Computed values

compound  symmetry  system  theory  remark  result  measured
ZnO  P3m1  +2.4% biaxial strain in the (0001) plane, other dimensions held  DD-RSH-CAM  -  theoretical energy gap 3.6 eV  unstrained ZnO (phase not stated): band gap 3.37 eV (direct, bulk, approximate)
La2NiZn  Amm2, No. 38  at 1.5 GPa  r2SCAN  without LO-TO splitting  ω_max(Γ) 178 cm⁻¹  -